When a bilayer of WSSe (S-W-Se from the bottom) on MoSSe (S-Mo-Se from the bottom) midway between AbA BcB and AbA CaC stacking (stacking order: bottom → top, anions: uppercase, in-plane lattices: strained to match) is calculated with optB86b-vdW (remark: not checked against measurements; sensitive to the choice of valence shells), the relative stacking energy (AbA BcB set to zero) is 18.36 meV per unit cell and the interlayer spacing d (between the facing atomic planes) is 3.239 Å.

When a bilayer of WSSe (Se-W-S from the bottom) on WSe2 midway between AbA BcB and AbA CaC stacking (sites lettered from the bottom, anions in capitals, strained to a common lattice) is calculated with optB86b-vdW (remark: not checked against measurements; sensitive to the choice of valence shells), the relative stacking energy (AbA BcB set to zero) is 14.69 meV per unit cell and the interlayer spacing d (between the facing atomic planes) is 3.339 Å.

We ran r2SCAN+rVV10 on a parallel bilayer of WSe2 with its upper layer shifted 1/6 of the cell's long diagonal from AbA AbA stacking (at -2% biaxial strain, sites lettered from the bottom, anions in capitals, AbA BcB is at 1/3) (remark: not checked against measurements) and found that its relative stacking energy (AbA BcB set to zero) is 39.68 meV per unit cell, its interlayer spacing d (between the facing atomic planes) is 3.633 Å and its dipole potential step (upper vacuum relative to lower vacuum) is -6.8 mV.

We ran rev-vdW-DF2 in Quantum ESPRESSO on VASP's geometries on a parallel bilayer of MoSe2 on WSe2 midway between AbA BcB and AbA CaC stacking (sites lettered from the bottom, anions in capitals, strained to a common lattice) (remark: not checked against measurements; sensitive to the choice of valence shells) and found that its relative stacking energy (AbA BcB set to zero) is 14.58 meV per unit cell.

When a parallel bilayer of WS2 with its upper layer shifted 5/12 of the cell's long diagonal from AbA AbA stacking (at -1% biaxial strain, sites lettered from the bottom, anions in capitals, AbA BcB is at 1/3) is calculated with r2SCAN+rVV10 (remark: not checked against measurements), the relative stacking energy (AbA BcB set to zero) is 7.54 meV per unit cell, the interlayer spacing d (between the facing atomic planes) is 3.206 Å and the dipole potential step (upper vacuum relative to lower vacuum) is -31.9 mV.

When a bilayer of MoSSe (S-Mo-Se from the bottom) in AbA AbA stacking (site letters run upward through the stack, cations lowercase and anions uppercase) is calculated with r2SCAN+rVV10 (remark: not checked against measurements), the relative stacking energy (AbA BcB set to zero) is 72.86 meV per unit cell, the interlayer spacing d (between the facing atomic planes) is 3.786 Å and the dipole potential step (upper vacuum relative to lower vacuum) is 1425.2 mV.

We ran r2SCAN+rVV10 on a bilayer of WSSe (Se-W-S from the bottom) on WSSe (S-W-Se from the bottom) with its upper layer shifted 1/6 of the cell's long diagonal from AbA AbA stacking (sites lettered from the bottom, anions in capitals, AbA BcB is at 1/3) (remark: not checked against measurements) and found that its relative stacking energy (AbA BcB set to zero) is 38.45 meV per unit cell, its interlayer spacing d (between the facing atomic planes) is 3.648 Å and its dipole potential step (upper vacuum relative to lower vacuum) is -5.9 mV.

When a bilayer of H-WSTe (Te-W-S from the bottom) on MoSe2 midway between AbA BcB and AbA CaC stacking (sites lettered from the bottom, anions in capitals, strained to a common lattice) is calculated with HSE06-D3(BJ) on r2SCAN+rVV10 geometries (remark: not checked against measurements; sensitive to the layer spacing, which this method didn't relax), the relative stacking energy (AbA BcB set to zero) is 20.64 meV per unit cell.

We ran HSE06-D3(BJ) on r2SCAN+rVV10 geometries on R-stacked 2L-MoSe₂ halfway along the sliding coordinate connecting the AbA BcB and AbA CaC states (biaxial strain ε = -4%, site order: bottom to top, uppercase = anion) (remark: not checked against measurements; sensitive to the layer spacing, which this method didn't relax) and found that its relative stacking energy (AbA BcB set to zero) is 26.44 meV per unit cell.

When a parallel bilayer of H-MoTe2 in AbA AbA stacking (site letters run upward through the stack, cations lowercase and anions uppercase) is calculated with HSE06-D3(BJ) on r2SCAN+rVV10 geometries (remark: not checked against measurements; sensitive to the layer spacing, which this method didn't relax), the relative stacking energy (AbA BcB set to zero) is 179.80 meV per unit cell.

When a bilayer of MoSSe (Se-Mo-S from the bottom) on WSe2 in AbA AbA stacking (stacking order: bottom → top, anions: uppercase, in-plane lattices: strained to match) is calculated with HSE06-D3(BJ) on r2SCAN+rVV10 geometries (remark: not checked against measurements; sensitive to the layer spacing, which this method didn't relax), the relative stacking energy (AbA BcB set to zero) is 130.88 meV per unit cell.

When a parallel bilayer of MoS2 with its upper layer shifted 5/12 of the cell's long diagonal from AbA AbA stacking (at +4% biaxial strain, sites lettered from the bottom, anions in capitals, AbA BcB is at 1/3) is calculated with r2SCAN+rVV10 (remark: not checked against measurements), the relative stacking energy (AbA BcB set to zero) is 9.69 meV per unit cell, the interlayer spacing d (between the facing atomic planes) is 3.113 Å and the dipole potential step (upper vacuum relative to lower vacuum) is -42.3 mV.